Within PBEsol, Fe3Co2Pt (space group P-3m1) is found to have an enthalpy of formation of 0.00 eV/atom.
Within MVS, Li2AgAsS4 (space group I-42m) is found to have a CBM effective mass of 0.63 m_0.